Calculated properties

At the r2SCAN meta-GGA level, monoclinic MgSr$_{5}$Se$_{5}$S [Cm] shows a formation energy from the elements of -2.19 eV/atom. According to HSE06 hybrid DFT, tetragonal PdSr$_{2}$ [I4/mmm] has a G$_{Hill}$ of 12.13 GPa, a Young's modulus (Voigt–Reuss–Hill average) of 30.84 GPa, an elastic stiffness c11 of 61.18 GPa, an elastic stiffness c12 of 4.97 GPa, an elastic stiffness c13 of 9.01 GPa and an elastic stiffness c33 of 37.78 GPa. At the MACE-MPA-0 (machine-learned potential) level, orthorhombic ZnCd$_{2}$CaO$_{4}$ [Imma] shows a lowest zone-center optical phonon frequency (negative if imaginary) of -59.37 cm^-1. At the MACE-MPA-0 (machine-learned potential) level, tetragonal SnSr$_{2}$BaC [P4/mmm] (remark: doubtful: it relaxed to a cell whose proportions differ from the given one's by over 8%) shows an elastic stiffness c44 of 12.93 GPa, a Poisson's ratio (Voigt–Reuss–Hill average) of 0.223, a longitudinal wave speed c$_{L}$ in a polycrystal of 3.283 km/s, a polycrystalline shear wave velocity of 1.960 km/s and a Debye temperature (elastic) of 200.2 K. At the r2SCAN meta-GGA level, orthorhombic In$_{2}$NP [Pmm2] shows an a of 3.839 angstrom, a lattice constant b of 11.81 angstrom, a c-axis length of 5.314 angstrom, a D$_{calc}$ of 5.678 g/cm3 and a mean nearest-neighbor separation of 2.289 angstrom. According to DFT (PBEsol), orthorhombic PbHf$_{3}$ [Cmcm] has a bulk elastic modulus of 114 GPa. At the GFN1-xTB (tight binding) level, tetragonal ordered InP$_{0.8}$Sb$_{0.2}$ [I$\bar{4}$m2] shows a cell volume per atom of 27.9 A^3/atom. According to MACE-MPA-0 (machine-learned potential), rocksalt ScSe (+2% equibiaxial strain in (001)) has a lowest zone-center optical phonon frequency (negative if imaginary) of 163.7 cm^-1. At the DFT-LDA level, 2H-BaNiO3 [P63/mmc] (-3% [0001] uniaxial strain) shows a strain-induced change in total energy of 9.710 meV per atom and a uniaxial stress (tension positive) of -8.183 GPa. At the HSE06 hybrid DFT level, monoclinic Mo$_{2}$TaN [C2/m] shows a formation energy from the elements of -0.40 eV/atom. According to HSE06+D3, monoclinic CaClI [C2/m] ([001] axis strained uniaxially by +3%) (remark: without LO-TO splitting) has a highest optical phonon frequency at Γ of 234 cm^-1. According to DFT-LDA, monoclinic ZrRb$_{2}$ClI$_{3}$Br$_{2}$ [Cm] has a computed band gap of 1.69 eV. At the PET-OMat-S (machine-learned potential) level, orthorhombic GaZnPt$_{6}$ [Cmmm] shows a G$_{Hill}$ of 23.58 GPa, a Young's modulus (Voigt–Reuss–Hill average) of 68.09 GPa, a frequency of the highest optical mode at Γ in the computed cell of 184.2 cm^-1, a Poisson's ratio (Voigt–Reuss–Hill average) of 0.444, a longitudinal wave speed c$_{L}$ in a polycrystal of 3.639 km/s and a polycrystalline shear wave velocity of 1.156 km/s. At the DFT (PBEsol) level, tetragonal RuHf$_{2}$Zr [P4mm] shows a mean ρ$_{0}$ × λ over crystal directions of 9.643 10⁻¹⁶ Ω m², a bulk resistivity × MFP, basal plane of 8.482 10⁻¹⁶ Ω m², a (ρλ)_c of 13.28 10⁻¹⁶ Ω m², a Poisson's ratio (Voigt–Reuss–Hill average) of 0.292, a longitudinal wave speed c$_{L}$ in a polycrystal of 4.362 km/s and a polycrystalline shear wave velocity of 2.362 km/s. According to r2SCAN+D3(BJ), Nb3MoS8 [R3m] (-3% biaxial strain in the (0001) plane) has a density of electronic states g(E) within roughly 0.4 eV on either side of the Fermi level of 0.549 states/eV per atom, a strain-induced change in total energy of 29.59 meV per atom and a mean biaxial stress (tension positive) of -8.722 GPa. At the PBEsol+SOC level, rhombohedral Pb$_{3}$Ge$_{7}$ [R3m] shows a density of electronic states g(E) within roughly 0.2 eV on either side of the Fermi level of 0.281 states/eV per atom.